DFT results

* pristine (-111) facet of m-HfO2, surface Hf atom (bonded to 6 O, and to N of the adsorbate; 1.0 Å below the adsorbate-free surface's top heavy atom; one of 3 alike) beside the adsorbed product of the step Hf(NEtMe)4 → Hf(NEtMe)3* + NEtMe*, 0.76 nm⁻² coverage: r²SCAN on r²SCAN+rVV10 geometries (remark: the product may have lower forms) Bader charge of Hf (ground state) 2.61 e, Bader charge of Hf (with the core hole, counting its charge) 2.73 e, range of the initial-state Hf 4f7/2 shifts over the like atoms (highest less lowest) 0.29 eV